Calculated properties

## amorphous SiO2 with 4.1 OH per nm², reaction [C5H9O2]* + MoCl5 → Cl* + [C5H9O2]MoCl4 at a full inhibitor layer of pivalic acid (bound by tBuCOOH + OH* → C5H9O2* + H2O; 2.8 per nm²), 1.45 nm² cell, gas at 10 Pa
transition-state theory on optB88-vdW//r2SCAN+rVV10 results
remark: not checked against measurements; one patch of a glass that a learned potential made; the slab has a lower form; with estimated vibrations
log10 of the rate constant of desorption of the gaseous product in s⁻¹ (400 °C): 12.5

## clean Cu(111) surface, reaction [CH3S]* + Hf(NMe2)4 → NMe2* + [CH3S]Hf(NMe2)3 (Hf(NMe2)4 = tetrakis(dimethylamido)hafnium) at a full inhibitor layer of methanethiol (bound by MeSH → CH3S* + ½ H2; 6.1 per nm²), less one molecule per cell,, 1.48 nm² cell, gas at 10 Pa
transition-state theory on r2SCAN+rVV10 results
remark: not checked against measurements; with estimated vibrations
log10 of the rate constant of desorption of the gaseous product in s⁻¹ (250 °C): 8.0
log10 of the reaction probability per collision (250 °C): -11.4

## a-Si3N4 surface bearing 4.3 NH2 groups and 4.3 NH groups per nm², reaction N-H* + Ru(EtCp)(NC4H4) → N-Ru(EtCp)* + pyrrole (Ru(EtCp)(NC4H4) = (ethylcyclopentadienyl)(pyrrolyl)ruthenium) at a full inhibitor layer of acetic acid (bound by AcOH + NH2* → C2H3O2* + NH3; 4.3 per nm²), 1.16 nm² cell, gas at 10 Pa
transition-state theory on r2SCAN+rVV10 results
remark: not checked against measurements; its edge-sharing tetrahedra may be unusually reactive; one patch of a glass that a learned potential made; the slab has a lower form; with estimated vibrations
log10 of the rate constant of desorption of the gaseous product in s⁻¹ (250 °C): 8.5
log10 of the reaction probability per collision (250 °C): -19.0

## amorphous Al2O3 film surface with an areal OH density of 7.2/nm², reaction CHO2* + H2 → HCOOH + H* at a full inhibitor layer of HCOOH (bound by HCOOH + OH* → CHO2* + H2O; 4.5 per nm²), 1.11 nm² cell, gas at 10 Pa
transition-state theory on r2SCAN+rVV10 results
remark: this method missed its lab check on layers' densities and losses; one patch of a glass that a learned potential made; the slab has a lower form
log10 of the rate constant of desorption of the gaseous product in s⁻¹ (250 °C): 7.7
log10 of the reaction probability per collision (250 °C): -20.0

## amorphous TiO2 film surface with an areal OH density of 4.1/nm², reaction [C6H6N]* + MoCl5 → Cl* + [C6H6N]MoCl4 at a full inhibitor layer of aniline (bound by aniline + OH* → C6H6N* + H2O; 2.7 per nm²), less one molecule per cell,, 1.46 nm² cell, gas at 10 Pa
transition-state theory on optB88-vdW//r2SCAN+rVV10 results
remark: not checked against measurements; in the adsorbed product the ligand only bridges to the surface; one patch of a glass that a learned potential made; the separated products may be too high; with estimated vibrations
log10 of the rate constant of desorption of the gaseous product in s⁻¹ (400 °C): 12.6

## Ge(100)-(2×1) with two H per dimer, one on each dimer atom, reaction Ge-H* + SiH4 → Ge-SiH3* + H2, 1.28 nm² cell, gas at 10 Pa
transition-state theory on ωB97M-V//r2SCAN+rVV10 results
remark: not checked against measurements; other bonds change too
log10 of the rate constant of desorption of the gaseous product in s⁻¹ (250 °C): 12.1

## H-terminated Si0.5Ge0.5(100)-(2×1) (one H per dimer atom), reaction Ge-H* + GeH4 → Ge-GeH3* + H2, 1.22 nm² cell, gas at 10 Pa
transition-state theory on ωB97M-V//r2SCAN+rVV10 results
remark: not checked against measurements; one random arrangement of the alloy
log10 of the rate constant of desorption of the gaseous product in s⁻¹ (250 °C): 11.0

## bare Ru(0001), reaction C6H18NSi2* + H2O → SiMe3(NHSiMe3) + OH* at a full inhibitor layer of hexamethyldisilazane (bound by SiMe3(NHSiMe3) → Si2C6H18N* + ½ H2; 1.9 per nm²), 1.57 nm² cell, gas at 10 Pa
transition-state theory on r2SCAN+rVV10 results
remark: this method missed its lab check on layers' densities and losses
log10 of the rate constant of desorption of the gaseous product in s⁻¹ (250 °C): 8.4
log10 of the reaction probability per collision (250 °C): -5.2

## clean W(110) surface, reaction C2H3O2* + H2 → AcOH + H* at a full inhibitor layer of acetic acid (bound by AcOH → C2H3O2* + ½ H2; 7.4 per nm²), 1.48 nm² cell, gas at 10 Pa
transition-state theory on r2SCAN+rVV10 results
remark: this method missed its lab check on layers' densities and losses
log10 of the rate constant of desorption of the gaseous product in s⁻¹ (250 °C): 10.5
log10 of the reaction probability per collision (250 °C): -18.4

## a-Si2N2O (NH2: 1.7 nm⁻², OH: 3.4 nm⁻², NH: 3.4 nm⁻²), reaction O-H* + GeH4 → O-GeH3* + H2, 1.18 nm² cell, gas at 10 Pa
transition-state theory on HSE06-D3(BJ)//r2SCAN+rVV10 results
remark: not checked against measurements; its edge-sharing tetrahedra may be unusually reactive; one patch of a glass that a learned potential made; the slab has a lower form
log10 of the rate constant of desorption of the gaseous product in s⁻¹ (250 °C): 12.1

## clean Pt(111) surface, reaction C5H14NSi* + H2O → SiMe3(NMe2) + OH* at a full inhibitor layer of (dimethylamino)trimethylsilane (bound by SiMe3(NMe2) → SiC5H14N* + ½ H2; 1.8 per nm²), 1.67 nm² cell, gas at 10 Pa
transition-state theory on r2SCAN+rVV10 results
remark: this method missed its lab check on layers' densities and losses
log10 of the rate constant of desorption of the gaseous product in s⁻¹ (250 °C): 7.6
log10 of the reaction probability per collision (250 °C): -13.6

## Si(100)-(2×1) with two H per dimer, one on each dimer atom, reaction Si-H* + HfCpCl3 → Si-Cl* + HfH(C5H5)Cl2 (HfCpCl3 = trichloro(cyclopentadienyl)hafnium), 1.18 nm² cell, gas at 10 Pa
transition-state theory on HSE06-D3(BJ)//r2SCAN+rVV10 results
remark: not checked against measurements
log10 of the rate constant of desorption of the gaseous product in s⁻¹ (250 °C): 11.4

## amorphous HfO2 with 6.7 OH per nm², reaction O-H* + HfCl4 → O-HfCl3* + HCl at a full inhibitor layer of iodoethane (bound by EtI → C2H5* + I*; 1.7 per nm²), less one molecule per cell,, 1.19 nm² cell, gas at 10 Pa
transition-state theory on r2SCAN+rVV10 results
remark: not checked against measurements; one patch of a glass that a learned potential made; with estimated vibrations
log10 of the rate constant of desorption of the gaseous product in s⁻¹ (250 °C): 9.2
log10 of the reaction probability per collision (250 °C): 0.0

## wurtzite-type CoO(0001) surface with a bridging OH coverage of 5.7 nm⁻² (model of the native oxide of Co), reaction C5H7O2* + H* → Hacac at a full inhibitor layer of acetylacetone (enol) (bound by Hacac + OH* → C5H7O2* + H2O; 2.8 per nm²), 1.40 nm² cell
transition-state theory on r2SCAN+rVV10 results
remark: this method missed its lab check on layers' densities and losses
log10 of the rate constant of desorption of the gaseous product in s⁻¹ (250 °C): 6.1

## Cu2O(100) with 5.6 bridging OH per nm² (a model of copper's native oxide), reaction Ru(tmm)(CO)3 → Ru(tmm)(CO)2* + CO (Ru(tmm)(CO)3 = tricarbonyl(trimethylenemethane)ruthenium) at a full inhibitor layer of ethanol (bound by EtOH + OH* → C2H5O* + H2O; 5.6 per nm²), less one molecule per cell,, 1.43 nm² cell, gas at 10 Pa
transition-state theory on r2SCAN+rVV10 results
remark: not checked against measurements; with estimated vibrations
log10 of the rate constant of desorption of the gaseous product in s⁻¹ (250 °C): 2.9
log10 of the reaction probability per collision (250 °C): -21.9